low-density amorphous InGaZnO4 (4.75 g/cm³), O atom (bonded to 1 In, 1 Ga and 1 Zn; 3.47 Å from the defect) at interstitial H (charge -1; as H on metal; nearest metals In at 1.8 Å, Ga at 2.7 Å, Zn at 2.8 Å, Ga at 3.1 Å and In at 3.3 Å)
functional: HSE06 on r2SCAN geometries
remark: such values missed their lab check; a learned potential made the glass; usually not the lowest form at this charge
¹⁷O C_Q: 5.42 MHz